DFT results

[HSE06] Sr5Mo2N7 (space group P-1), (010) surface, ending in Sr over N and N, from the bulk band edges: EA = 0.08 eV
[HSE06] gaspéite (nickel carbonate), (10-10) surface, outermost layer O, subsurface NiCO, from the bulk band edges: EA = 2.78 eV
[r2SCAN] Nb6Mg3O11(0001) surface (space group P-3m1), outermost layer half a layer of Mg, subsurface Mg and 3 O, from the bulk band edges: EA = 2.83 eV
[HSE06] Cr4InAgSe8(110) surface (space group F-43m), outermost layer half a layer of Se, subsurface Cr, from the bulk band edges: EA = 4.87 eV